DFT results

Task: estimate the DFT-r2SCAN result for NiNbZr in #11.
Answer: occupation n_4d per Zr atom 3.1, zirconium 4d band centre (filled states only, Fermi level at zero) -2.08 eV, occupation n_4d per Nb atom 4.4, niobium 4d band centre (filled states only, Fermi level at zero) -2.23 eV, occupation n_3d per Ni atom 8.8 and nickel 3d band centre (filled states only, Fermi level at zero) -2.47 eV

Task: estimate the DFT-r2SCAN result for Sn$_{3}$Ru$_{4}$Mg in #139.
Answer: occupation n_4d per Ru atom 7.7, ruthenium 4d band centre (filled states only, Fermi level at zero) -1.93 eV, occupation n_5s per Sn atom 1.2, tin 5s band centre (filled states only, Fermi level at zero) -8.50 eV, occupation n_5p per Sn atom 2.6 and tin 5p band centre (filled states only, Fermi level at zero) -4.03 eV

Task: estimate the r2SCAN+rVV10 result for TaOI$_{2}$Br in #12.
Answer: occupation n_4p per Br atom 5.2 and centroid of the occupied Br 4p PDOS (E$_{VBM}$ = 0) -2.77 eV

Q: What does DFT-r2SCAN give for Cu2PtGa in Pmmn?
A: The occupation n_3d per Cu atom is 9.7, the copper 3d band centre (filled states only, Fermi level at zero) is -3.05 eV, the occupation n_5d per Pt atom is 9.1, the platinum 5d band centre (filled states only, Fermi level at zero) is -3.70 eV, the occupation n_4s per Ga atom is 1.3 and the gallium 4s band centre (filled states only, Fermi level at zero) is -7.53 eV.

Task: estimate the r2SCAN+rVV10 result for C4H5N3O2 in P21/c.
Answer: occupation n_2p per C atom 2.4, centroid of the occupied C 2p PDOS (E$_{VBM}$ = 0) -4.66 eV, occupation n_1s per H atom 0.7, centroid of the occupied H 1s PDOS (E$_{VBM}$ = 0) -5.24 eV, occupation n_2p per O atom 4.4 and centroid of the occupied O 2p PDOS (E$_{VBM}$ = 0) -2.90 eV

Q: What does DFT-r2SCAN give for Fe$_{2}$Tl$_{3}$S$_{4}$ in #62?
A: The occupation n_6s per Tl atom is 1.8, the centroid of the occupied Tl 6s PDOS (E$_{VBM}$ = 0) is -4.67 eV, the occupation n_6p per Tl atom is 1.0, the occupation n_3d per Fe atom is 6.3, the centroid of the occupied Fe 3d PDOS (E$_{VBM}$ = 0) is -3.40 eV and the occupation n_3p per S atom is 4.8.

Q: What does DFT-r2SCAN give for AlGaAu$_{2}$Sr in #129?
A: The occupation n_3p per Al atom is 2.5 and the aluminum 3p band centre (filled states only, Fermi level at zero) is -3.03 eV.

Task: estimate the DFT-r2SCAN result for Sn$_{6}$Ni$_{6}$Y in #71.
Answer: occupation n_5p per Sn atom 2.8 and tin 5p band centre (filled states only, Fermi level at zero) -3.86 eV

Q: What does DFT-r2SCAN give for AlAu$_{2}$Sr$_{2}$ in #12?
A: The occupation n_5d per Au atom is 9.8, the gold 5d band centre (filled states only, Fermi level at zero) is -4.90 eV, the occupation n_3p per Al atom is 2.7 and the aluminum 3p band centre (filled states only, Fermi level at zero) is -2.64 eV.

Q: What does DFT-r2SCAN give for ordered Cu$_{3}$Ga$_{0.25}$Al$_{0.75}$ in #123?
A: The occupation n_3d per Cu atom is 9.7, the copper 3d band centre (filled states only, Fermi level at zero) is -3.51 eV, the occupation n_4s per Ga atom is 1.4, the gallium 4s band centre (filled states only, Fermi level at zero) is -7.19 eV, the occupation n_4p per Ga atom is 2.8 and the gallium 4p band centre (filled states only, Fermi level at zero) is -4.10 eV.

Task: estimate the DFT-r2SCAN result for ZrGeTe in P4/nmm.
Answer: occupation n_4d per Zr atom 3.0, zirconium 4d band centre (filled states only, Fermi level at zero) -2.62 eV, occupation n_4s per Ge atom 1.4, germanium 4s band centre (filled states only, Fermi level at zero) -8.69 eV, occupation n_4p per Ge atom 2.8 and occupation n_5s per Te atom 1.8

Q: What does DFT-r2SCAN give for Zn$_{2}$Te$_{2}$O$_{7}$ in #1?
A: The occupation n_3d per Zn atom is 9.9, the centroid of the occupied Zn 3d PDOS (E$_{VBM}$ = 0) is -4.32 eV, the occupation n_5s per Te atom is 1.1, the centroid of the occupied Te 5s PDOS (E$_{VBM}$ = 0) is -8.84 eV, the occupation n_5p per Te atom is 1.6 and the centroid of the occupied Te 5p PDOS (E$_{VBM}$ = 0) is -4.88 eV.

Task: estimate the r2SCAN+rVV10 result for HfAcCsS$_{4}$ in #11.
Answer: occupation n_5p per Cs atom 6.0, centroid of the occupied Cs 5p PDOS (E$_{VBM}$ = 0) -7.16 eV, occupation n_6d per Ac atom 1.7, occupation n_5f per Ac atom 0.5, centroid of the occupied Ac 5f PDOS (E$_{VBM}$ = 0) -2.70 eV and occupation n_5d per Hf atom 2.7

Q: What does DFT-r2SCAN give for FeTaSi in #11?
A: The occupation n_5d per Ta atom is 4.2, the tantalum 5d band centre (filled states only, Fermi level at zero) is -3.09 eV, the occupation n_3d per Fe atom is 6.8, the iron 3d band centre (filled states only, Fermi level at zero) is -2.74 eV, the occupation n_3p per Si atom is 3.1 and the silicon 3p band centre (filled states only, Fermi level at zero) is -4.37 eV.

Task: estimate the DFT-r2SCAN result for Sn$_{2}$Ga$_{4}$In in #15.
Answer: occupation n_5s per In atom 1.3, indium 5s band centre (filled states only, Fermi level at zero) -4.54 eV, occupation n_5p per In atom 1.5, indium 5p band centre (filled states only, Fermi level at zero) -3.84 eV, occupation n_4s per Ga atom 1.2 and gallium 4s band centre (filled states only, Fermi level at zero) -6.11 eV

Task: estimate the DFT-r2SCAN result for Sc$_{4}$La$_{2}$Si$_{3}$O$_{2}$ in #139.
Answer: occupation n_5d per La atom 2.1, lanthanum 5d band centre (filled states only, Fermi level at zero) -2.06 eV, occupation n_4f per La atom 0.1, lanthanum 4f band centre (filled states only, Fermi level at zero) -1.66 eV, occupation n_3d per Sc atom 1.7 and scandium 3d band centre (filled states only, Fermi level at zero) -2.92 eV